Crystal, Space group, Theory, Result
cubic Ti8CN7, Fm-3m, r²SCAN, elastic constant (C11) 601 GPa; elastic constant (C12) 139 GPa; elastic constant (C44) 185 GPa
coesite (SiO2), -, r²SCAN, elastic constant (C11) 161 GPa; elastic constant (C12) 61.2 GPa; elastic constant (C13) 81.6 GPa; elastic constant (C22) 224 GPa; elastic constant (C23) 43.4 GPa; elastic constant (C33) 226 GPa
tetragonal GaZnSc2, P4/mmm, r²SCAN, elastic constant (C11) 117 GPa; elastic constant (C12) 67.3 GPa; elastic constant (C13) 67.1 GPa; elastic constant (C33) 121 GPa; elastic constant (C44) 82.0 GPa; elastic constant (C66) 78.5 GPa
trigonal SnCoMgF6, P312, r2SCAN+U, elastic constant (C11) 122 GPa; elastic constant (C12) 68.5 GPa; elastic constant (C13) 61.8 GPa; elastic constant (C33) 80.7 GPa; elastic constant (C44) 33.2 GPa; elastic constant (C15) 10.4 GPa
In9Sn2Bi, P4/mmm, r²SCAN, elastic constant (C11) 41.2 GPa; elastic constant (C12) 43.4 GPa; elastic constant (C13) 43.7 GPa; elastic constant (C33) 37.4 GPa; elastic constant (C44) 7.8 GPa; elastic constant (C66) 8.4 GPa
BiAlO3, P21/c, r²SCAN, elastic constant (C46) -8.4 GPa
rhombohedral CuTi2P3O12, R-3c, r²SCAN, elastic constant (C11) 243 GPa; elastic constant (C12) 108 GPa; elastic constant (C13) 83.9 GPa; elastic constant (C33) 167 GPa; elastic constant (C44) 41.1 GPa; elastic constant (C14) -12.1 GPa
orthorhombic GaYLaSi, Amm2, r²SCAN, elastic constant (C11) 130 GPa; elastic constant (C12) 40.3 GPa; elastic constant (C13) 29.8 GPa; elastic constant (C22) 124 GPa; elastic constant (C23) 45.8 GPa; elastic constant (C33) 134 GPa
orthorhombic Al2ZrSc, Pmmm, r²SCAN, elastic constant (C11) 149 GPa; elastic constant (C12) 71.3 GPa; elastic constant (C13) 59.7 GPa; elastic constant (C22) 126 GPa; elastic constant (C23) 78.6 GPa; elastic constant (C33) 142 GPa
alpha-P3N5, C2/c, r²SCAN, elastic constant (C44) 114 GPa; elastic constant (C55) 125 GPa; elastic constant (C66) 113 GPa; elastic constant (C15) -43.8 GPa; elastic constant (C25) -13.3 GPa; elastic constant (C35) -25.3 GPa
tetragonal IrTiCa, P4/nmm, r²SCAN, elastic constant (C11) 102 GPa; elastic constant (C12) 89.6 GPa; elastic constant (C13) 58.6 GPa; elastic constant (C33) 63.7 GPa; elastic constant (C44) 16.3 GPa; elastic constant (C66) 37.0 GPa
tetragonal Sn3ZnBa, I4mm, r²SCAN, elastic constant (C11) 63.4 GPa; elastic constant (C12) 51.7 GPa; elastic constant (C13) 26.3 GPa; elastic constant (C33) 78.7 GPa; elastic constant (C44) 26.0 GPa; elastic constant (C66) 12.3 GPa
KSmPdO3, C2/m, r²SCAN, elastic constant (C44) 25.9 GPa; elastic constant (C55) 31.1 GPa; elastic constant (C66) 66.4 GPa; elastic constant (C15) 18.7 GPa; elastic constant (C25) 5.8 GPa; elastic constant (C35) 2.3 GPa
monoclinic Zn2LaCa6, C2/m, r²SCAN, elastic constant (C46) -2.4 GPa
tetragonal Ga8RhZr2, P4/mmm, r²SCAN, elastic constant (C11) 181 GPa; elastic constant (C12) 66.7 GPa; elastic constant (C13) 80.9 GPa; elastic constant (C33) 195 GPa; elastic constant (C44) 48.5 GPa; elastic constant (C66) 38.0 GPa
triclinic C7H9BrClNO4, P-1, r2SCAN+rVV10, elastic constant (C45) -1.5 GPa; elastic constant (C46) -0.5 GPa; elastic constant (C56) 1.1 GPa
tetragonal WTa8, I4/mmm, r²SCAN, elastic constant (C11) 305 GPa; elastic constant (C12) 165 GPa; elastic constant (C13) 167 GPa; elastic constant (C33) 312 GPa; elastic constant (C44) 74.5 GPa; elastic constant (C66) 78.2 GPa
cubic GaCa3O, Pm-3m, r²SCAN, elastic constant (C11) 101 GPa; elastic constant (C12) 33.9 GPa; elastic constant (C44) 49.4 GPa
monoclinic PSeS3, P2_1/c, r2SCAN+rVV10, elastic constant (C44) 16.6 GPa; elastic constant (C55) 8.1 GPa; elastic constant (C66) 8.3 GPa; elastic constant (C15) 4.2 GPa; elastic constant (C25) -2.1 GPa; elastic constant (C35) -7.3 GPa
triclinic C11H10N2, P-1, r2SCAN+rVV10, elastic constant (C11) 15.1 GPa; elastic constant (C12) 10.3 GPa; elastic constant (C13) 3.4 GPa; elastic constant (C22) 29.9 GPa; elastic constant (C23) 5.0 GPa; elastic constant (C33) 31.9 GPa
orthorhombic PdRhNiTi, Pmmm, r²SCAN, elastic constant (C11) 314 GPa; elastic constant (C12) 181 GPa; elastic constant (C13) 161 GPa; elastic constant (C22) 317 GPa; elastic constant (C23) 154 GPa; elastic constant (C33) 317 GPa
monoclinic ZnMg3Ca, P2_1/m, r²SCAN, elastic constant (C44) 40.8 GPa; elastic constant (C55) 26.1 GPa; elastic constant (C66) 32.9 GPa; elastic constant (C15) 3.9 GPa; elastic constant (C25) -3.9 GPa; elastic constant (C35) -1.8 GPa
monoclinic Ga2Fe2Sc2C, C2/m, r²SCAN, elastic constant (C11) 205 GPa; elastic constant (C12) 76.0 GPa; elastic constant (C13) 52.0 GPa; elastic constant (C22) 170 GPa; elastic constant (C23) 95.9 GPa; elastic constant (C33) 165 GPa
triclinic (N2H6)(C2O2N8), P-1, r2SCAN+rVV10, elastic constant (C11) 67.0 GPa; elastic constant (C12) 29.3 GPa; elastic constant (C13) 13.5 GPa; elastic constant (C22) 34.9 GPa; elastic constant (C23) 2.1 GPa; elastic constant (C33) 66.5 GPa